Computed values

r²SCAN+rVV10 gives a (1 0 0)-oriented surface of Li2HfO3 (lithium metahafnate) (#12) an IP of 6.21 eV. r2SCAN predicts that a (0 1 0)-oriented surface of Ag2ZnSiSe4 (#7) has an IP of 5.87 eV. r2SCAN gives a (0 0 1)-oriented surface of Sr3Si2As4 (#15) an IP of 4.31 eV. r2SCAN predicts that a (1 1 0)-oriented surface of zinc blende cobalt monoxide has an IP of 4.99 eV. r2SCAN predicts that a (0 0 1)-oriented surface of Ca2Al2Sn2O9 (#60) has an IP of 6.24 eV. r²SCAN+rVV10 gives a (10-10)-oriented surface of Rb2PtC2 (#164) an IP of 1.65 eV. r2SCAN gives a (1 0 -1)-oriented surface of Y3BiS6 (#11) an IP of 5.68 eV. r²SCAN+rVV10 predicts that a (0001)-oriented surface of In2VTe4 (#164) has an IP of 4.50 eV.